{"compound": "Be1 Se1 Te2 Zn2", "space_group": "P3m1", "method": "r2SCAN+SOC", "conduction-band effective mass [m_e]": 0.15}
{"compound": "YPSe4", "space_group": "P-1", "system": "sheet, 2 layers", "method": "HISS", "CBM depth below vacuum [eV]": 4.28}
{"compound": "Hg1 P2", "space_group": "Cm", "system": "(112̄0) surface, film 6.7 angstroms in thickness", "method": "HSE06", "work function Φ [eV]": 4.84}
{"compound": "Al10 Cu2 Pt3", "space_group": "C2/m", "system": "neutral antisite Al on the Pt sublattice (site 1 of 2), periodic cell with 45 atoms", "method": "BLYP", "DOS within ~0.4 eV of EF [states/eV per atom]": 0.332}